Simulation summary

Compound	Symmetry	System	observed	Functional	Calculated band gap E_g [eV]
Sr3ZnGa3Si2	P-62m	-	-	LDA	0.00
hcp gold	P6_3/mmc	-1% uniaxial strain along [11-20]	unstrained Au (phase not stated): band gap 0 eV (a metal, no gap)	HSE12s	0.00
Ag2GaSn	P4/mmm	-	-	HISS	0.00
Na3TaSe2S2	Fmm2	-	-	HISS	3.72
Ti3InC	Cmmm	-	-	LDA	0.00
SnBiSe3	R-3	-	-	BEEF-vdW	0.31
InAl3Sb2As2	P3m1	-	-	PBE0	1.07
ZrSn3O8	I-42m	-	-	r²SCAN	2.56
Fr2BaSrF6	Fm-3m	-1% biaxial strain in the (111) plane	-	HSE06	7.42
LaHI2	P6_3/mmc	-	-	r²SCAN+D3(BJ)	3.39
YCuSi	Cmcm	-	-	r²SCAN+D3(BJ)	0.00
LaAgPt2Zn2	Cccm	-	-	rev-vdW-DF2	0.00